r2SCAN gives Ti₄AgGa₇Al₄ (space group Immm) a ρ of 6.06 g/cc, an energy relative to competing phases of 32 meV/atom, a cohesive energy of 3.87 eV per atom and an electronic density of states at the Fermi level N(EF) of 0.35 per eV per atom.

HSE06 predicts that BaTe₃O₉ (space group Pnma) has a mean atomic volume of 15.8 A^3/atom.

r2SCAN predicts that TlDy15O23(O2) (space group P1) has an enthalpy of formation of -3.59 eV per atom.

r2SCAN gives LaGdCl₆ (space group R3) a mean atomic volume of 35.5 A^3/atom.

HSE06 predicts that Ba2Sr2O(O2)3 (space group P4/mmm) has a computed smallest valence-to-conduction band separation at the same k-point of 3.42 eV.

HSE06+D3 gives (NO₂)₈(IF₆)(PF₆)₇ (space group Cmmm) a mean atomic volume of 12.8 A^3/atom.

r2SCAN predicts that NbReSi (space group P-62m) has a ρ of 11.45 g/cc, an energy relative to competing phases of 9 meV/atom, a cohesive energy of 6.78 eV per atom and an electronic density of states at the Fermi level N(EF) of 0.70 per eV per atom.

r²SCAN (on a learned potential's structures, which DFT didn't relax again where its forces were small, with any size correction from that potential's own relaxations) predicts that Eu2Pt2O7 (space group Fd-3m) (ion: O, by: vacancy, directions: 1) has an activation energy for oxygen migration by the vacancy mechanism along the most favourable path of 2.00 eV.